First-principles data

Task: estimate the TASK result for GaCuMg2Se4 (No. 121).
Answer: mean electron mass 0.24 m_e

Q: What does HSE06 give for NbYO4 (No. 36)?
A: The mean electron mass is 1.42 m_e.

Q: What does PBEsol give for VNbO5 (No. 40)?
A: The mean electron mass is 0.77 m_e.

Q: What does PBEsol+D3(BJ) give for AlIn2P2As (No. 119)?
A: The mean electron mass is 0.07 m_e.

Task: estimate the LDA result for YHTeSe (No. 6).
Answer: mean electron mass 0.45 m_e

Task: estimate the PBEsol result for Rb2GaF5 (P4/mmm).
Answer: mean electron mass 0.57 m_e

Q: What does WC give for Au2CdI4 (I-42m)?
A: The mean electron mass is 0.15 m_e.

Task: estimate the r²SCAN result for Ag2Rb3KSb2 (No. 6).
Answer: mean electron mass 0.42 m_e

Task: estimate the HISS result for HgLi2SiTe4 (No. 121).
Answer: mean electron mass 0.16 m_e

Task: estimate the BEEF-vdW result for ScAuO2 (R-3m).
Answer: mean electron mass 0.62 m_e

Q: What does HSE06 give for In2Ga3As2Sb3 (Imm2) (remark: doubtful: the gap is so narrow that the bands may be inverted)?
A: The mean electron mass is 0.02 m_e.

Q: What does PBEsol give for Ta3NaAg2O9 (No. 164) (remark: doubtful)?
A: The mean electron mass is 0.41 m_e.

Q: What does PBEsol give for AlZn2AgS3O (No. 8)?
A: The mean electron mass is 0.19 m_e.

Q: What does MS-PBEl give for YAcNa2S4 (No. 10) (remark: doubtful)?
A: The mean electron mass is 0.62 m_e.

Task: estimate the r2SCAN+D3(BJ) result for ZrNa2F6 (No. 162) (remark: doubtful).
Answer: mean electron mass 6.12 m_e

Q: What does optB88-vdW give for SnAsS3 (R-3)?
A: The mean electron mass is 0.40 m_e.

Q: What does HSE06 give for ZnPdLa2O6 (No. 148)?
A: The mean electron mass is 1.08 m_e.

Task: estimate the PBEsol result for Rh2AlAu3S6 (No. 12).
Answer: mean electron mass 0.52 m_e

Q: What does LDA give for CaPb2SnTe4 (P2/m) (remark: doubtful)?
A: The mean electron mass is 0.12 m_e.

Q: What does SCAN give for PbGaIO6 (No. 149)?
A: The mean electron mass is 0.49 m_e.

Q: What does BEEF-vdW give for Y4S4TeSe (C2/m)?
A: The mean electron mass is 0.47 m_e.

Task: estimate the r²SCAN result for ScCsTe2 (No. 40) (remark: doubtful).
Answer: mean electron mass 2.08 m_e

Task: estimate the HSE06 result for Be2Si2P3As (C2).
Answer: mean electron mass 0.32 m_e

Task: estimate the r2SCAN+rVV10 result for Ba3Zn2O5 (Immm) (remark: doubtful).
Answer: mean electron mass 0.66 m_e

Task: estimate the PBEsol+D3(BJ) result for BaBi2S2O4 (C2).
Answer: mean electron mass 0.25 m_e

Task: estimate the vdW-DF3-opt2 result for Rb2NaIrCl6 (Fm-3m).
Answer: mean electron mass 0.63 m_e

Task: estimate the GAM result for NbCsNa2O4 (No. 121).
Answer: mean electron mass 0.63 m_e

Task: estimate the PBEsol result for BiScBa2O6 (No. 148).
Answer: mean electron mass 0.54 m_e

Task: estimate the PBEsol result for GaAlAu2SSe3 (No. 1).
Answer: mean electron mass 0.27 m_e

Task: estimate the PBEsol result for TlNaSe2S (No. 8).
Answer: mean electron mass 0.25 m_e

Q: What does mBJ give for NbK2SbO6 (No. 225)?
A: The mean electron mass is 0.34 m_e.

Q: What does r2SCAN+rVV10 give for ilmenite-type PbCaO3 (No. 148)?
A: The mean electron mass is 0.37 m_e.